DFT results

the reaction WBr5* → WBr4* + Br* on Si-terminated tetragonal WSi2(112) precovered with 7.2 H per nm², 1.24 nm² cell
functional: rev-vdW-DF2
remark: this method missed its lab check on clean surfaces' barriers; the layer rearranges into a higher form than its reference, and a lower one may exist; the top lies below the separated reactants or products
activation energy (Ea) relative to the adsorbed reactant state: -0.02 eV
ΔETS relative to the clean surface (gas-phase reference for both): 1.42 eV

decomposition of surface-bound Rh(CH2CHCH2)(CO)2 to surface-bound Rh(CH2CHCH)(CO)2 and H on Rh(111) with 7.9 coadsorbed CO per nm², 1.01 nm² cell
functional: optB88-vdW//rev-vdW-DF2
remark: the same calculation in rev-vdW-DF2 missed its lab check on clean surfaces' barriers; the barrier may be too high, as the path starts above the reactants' lowest state; the layer rearranges into a higher form than its reference, and a lower one may exist
activation energy (Ea) relative to the adsorbed reactant state: 1.16 eV
transition-state energy referenced to the vapour-phase reactant: -1.05 eV
ΔETS relative to the clean surface (gas-phase reference for both): 1.31 eV

Ta(CH3)Cl2* decomposition to TaCl2* and CH3* over the N-terminated (10-11) facet of epsilon-TaN
functional: rev-vdW-DF2
remark: this method missed its lab check
activation energy (Ea) relative to the adsorbed reactant state: 0.72 eV

*SiClF2 → *SiF2 + *Cl on the Si/Ti-terminated Ti5Si3(0001) facet
functional: r²SCAN+rVV10//rev-vdW-DF2
remark: the same calculation in rev-vdW-DF2 missed its lab check; run without spin, with rev-vdW-DF2's change with spin added; the program warned about an electronic state
activation energy (Ea) relative to the adsorbed reactant state: 0.83 eV

surface reaction MoO2Br2_ad → MoOBr2_ad + O_ad on Si-terminated MoSi2(112) (tetragonal phase) in the presence of 8.1 coadsorbed Cl per nm², 1.24 nm² cell
functional: rev-vdW-DF2
remark: this method missed its lab check on clean surfaces' barriers; the surface itself rearranges; an adsorbed state may be short-lived; the layer has a lower arrangement that the search missed; the layer rearranges into a higher form than its reference, and a lower one may exist; may include a further rebuilding of the surface
activation energy (Ea) relative to the adsorbed reactant state: 0.14 eV

the reaction HF* → F* + H* on Si-terminated ZrSi2(021) (axes c < a < b)
functional: optB88-vdW//rev-vdW-DF2
remark: the same calculation in rev-vdW-DF2 missed its lab check
activation energy (Ea) relative to the adsorbed reactant state: 0.01 eV
transition-state energy referenced to the vapour-phase reactant: -0.44 eV

the reaction Si2H6* → 2 SiH3* on Co/Si-terminated CoSi(100) precovered with 0.6 iPr-dad per nm², 1.56 nm² cell, iPr-dad: 1,4-diisopropyl-1,4-diazabutadiene
functional: rev-vdW-DF2
remark: this method missed its lab check on clean surfaces' barriers; it may split as it lands
activation energy (Ea) relative to the adsorbed reactant state: 0.76 eV

the reaction IrCp(CO)2* → Ir(cyclo[CCHCHCHCH])(CO)2* + H* on Ir(111) precovered with 5.6 NH per nm², 1.61 nm² cell
functional: optB88-vdW//rev-vdW-DF2
remark: the same calculation in rev-vdW-DF2 missed its lab check on clean surfaces' barriers; the layer rearranges into a lower form than its reference; the layer has a lower arrangement that the search missed; counts from the reactant's rearranged layer; the top may be too high, as its layer is in a higher form than the reactant's; the search may have missed a lower arrangement of the layer
activation energy (Ea) relative to the adsorbed reactant state: 1.43 eV

reaction AlH(CH3)2* → AlH(CH3)* + CH3* on Al-terminated RuAl(100) precovered with 1.9 chd per nm², 1.61 nm² cell, chd: 1,3-cyclohexadiene
functional: rev-vdW-DF2
remark: this method missed its lab check on clean surfaces' barriers
activation energy (Ea) relative to the adsorbed reactant state: 1.00 eV
reverse barrier referenced to the products adsorbed separately: 0.57 eV
transition-state energy referenced to the vapour-phase reactant: -1.06 eV

reaction AlI3* → AlI2* + I* on Al-terminated θ-CuAl2(001) precovered with 1.1 iPr-amd per nm², 1.83 nm² cell, iPr-amd: N,N'-diisopropylacetamidinate
functional: r²SCAN+rVV10//rev-vdW-DF2
remark: the same calculation in rev-vdW-DF2 missed its lab check on clean surfaces' barriers; the surface itself rearranges; the layer rearranges into a higher form than its reference, and a lower one may exist
activation energy (Ea) relative to the adsorbed reactant state: 0.22 eV
transition-state energy referenced to the vapour-phase reactant: -2.10 eV

Pt(CH2CHCH2)2* → Pt(CH2CHCH2)(CH2CHCH)* + H* on Pt(111)
functional: rev-vdW-DF2
remark: this method missed its lab check
activation energy (Ea) relative to the adsorbed reactant state: 0.87 eV
transition-state energy referenced to the vapour-phase reactant: -2.40 eV

the reaction CH3N(CH2)CH2* → CH3N(CH)CH2* + H* on Al-terminated NiAl(100)
functional: RPBE//rev-vdW-DF2
activation energy (Ea) relative to the adsorbed reactant state: 1.03 eV

reaction Ru(dmpd)2* → Ru(dmpd)* + dmpd* on Ru(0001), dmpd: 2,4-dimethylpentadienyl
functional: r²SCAN+rVV10//rev-vdW-DF2
remark: the same calculation in rev-vdW-DF2 missed its lab check; the path may rise further; only an estimate, as no saddle converged
activation energy (Ea) relative to the adsorbed reactant state: 0.32 eV
transition-state energy referenced to the vapour-phase reactant: -1.64 eV

reaction SiHCl3* → SiCl3* + H* on Si-terminated Mo3Si(110) precovered with 3.7 N(CH3)2 per nm², 1.35 nm² cell
functional: r²SCAN+rVV10//rev-vdW-DF2
remark: the same calculation in rev-vdW-DF2 missed its lab check on clean surfaces' barriers; the layer rearranges into a higher form than its reference, and a lower one may exist; the search may have missed a lower arrangement of the layer
activation energy (Ea) relative to the adsorbed reactant state: 0.52 eV

elementary step CH2CHCH2* → CH2CHCH* + H* on the Cl-precovered (6.3 per nm²) Si-terminated RhSi(011) surface of MnP type, axes b < a < c, 1.58 nm² cell
functional: rev-vdW-DF2
remark: this method missed its lab check on clean surfaces' barriers; the barrier may be too low, as DFT didn't follow the whole path
activation energy (Ea) relative to the adsorbed reactant state: 1.00 eV
reverse barrier referenced to the products adsorbed separately: 1.18 eV
ΔETS relative to the clean surface (gas-phase reference for both): 0.70 eV

H2* → 2 H* on N(CH3)2-precovered Mo(321) (3.6 N(CH3)2/nm²), 1.11 nm² cell
functional: r²SCAN+rVV10//rev-vdW-DF2
remark: the same calculation in rev-vdW-DF2 missed its lab check on clean surfaces' barriers; an adsorbed state may be short-lived; it may split as it lands
activation energy (Ea) relative to the adsorbed reactant state: 0.02 eV

reaction NiCp2* → Ni(cyclo[CCHCHCHCH])(Cp)* + H* on Ni/Si-terminated NiSi(010) (axes b < a < c)
functional: rev-vdW-DF2
remark: this method missed its lab check
activation energy (Ea) relative to the adsorbed reactant state: 0.87 eV
transition-state energy referenced to the vapour-phase reactant: -1.24 eV

reaction Ti(CH3)Cp2* → Ti(CH3)(Cp)* + (Cp)* on Si-terminated TiSi(210) (axes b < c < a)
functional: RPBE//rev-vdW-DF2
remark: the barrier may be too low, as DFT didn't follow the whole path
activation energy (Ea) relative to the adsorbed reactant state: 0.62 eV

reaction Al(CH3)2(Cp)* → Al(CH3)2* + (Cp)* on Al/Ir-terminated IrAl(110)
functional: rev-vdW-DF2
remark: this method missed its lab check; an adsorbate's ring lies on the surface, and has nearly left its metal
activation energy (Ea) relative to the adsorbed reactant state: 0.57 eV

reaction Rh(acac)3* → Rh(CH3C(O)CC(CH3)O)(acac)2* + H* on Al/Rh-terminated RhAl(110), acac: acetylacetonate
functional: rev-vdW-DF2
remark: this method missed its lab check; the barrier may be far too high, as the path may not begin at the reactant's lowest pose
activation energy (Ea) relative to the adsorbed reactant state: 1.23 eV
transition-state energy referenced to the vapour-phase reactant: -0.32 eV

surface reaction CHCCHCC(ads) → CCCHCC(ads) + H(ads) on Al/Co-terminated CoAl(110) initially covered with 4.4 O adatoms per nm², 0.91 nm² cell
functional: optB88-vdW//rev-vdW-DF2
remark: the same calculation in rev-vdW-DF2 missed its lab check on clean surfaces' barriers; the layer rearranges into a lower form than its reference; counts from the reactant's rearranged layer
activation energy (Ea) relative to the adsorbed reactant state: 0.68 eV
reverse barrier referenced to the products adsorbed separately: 1.00 eV

elementary step Si2H6* → SiH3SiH2* + H* on the Si termination of CoSi2(111) at 9.9 nm⁻² Cl precoverage, 1.12 nm² cell
functional: optB88-vdW//rev-vdW-DF2
remark: the same calculation in rev-vdW-DF2 missed its lab check on clean surfaces' barriers; the surface itself rearranges; the layer has a lower arrangement that the search missed; the layer rearranges into a higher form than its reference, and a lower one may exist; may include a further rebuilding of the surface; a lower path may have been missed
activation energy (Ea) relative to the adsorbed reactant state: 1.86 eV

Si3H8* → SiH3SiHSiH3* + H* reaction on PF3-precovered (3.1 PF3/nm²) RuSi(110) of CsCl type with Ru/Si termination, 0.97 nm² cell
functional: RPBE//rev-vdW-DF2
remark: an adsorbate has partly split; it may split as it lands
activation energy (Ea) relative to the adsorbed reactant state: 0.48 eV

CH2CHCH2* → CH2CHCH* + H* on the Al-terminated Ni2Al3(10-11) surface
functional: RPBE//rev-vdW-DF2
activation energy (Ea) relative to the adsorbed reactant state: 1.32 eV